crystal, case, functional, remark, "Zr 3d5/2 core ionization energy (relative to the vacuum level of the surface with no adsorbate, calibrated using one experimental peak) [eV]"
bare m-ZrO₂(1̄11) surface, "surface Zr atom (bonded to 6 O, and to F of the adsorbate; 1.1 Å below the adsorbate-free surface's top heavy atom) beside intact adsorbed CHF3, adsorbate coverage of 0.75 per nm²", PBEsol ΔSCF on r²SCAN+rVV10 geometries, "its lab check passed, but had no case like this; its calibration, in a metal, may not carry over; less sure for a transition metal in a compound", 186.62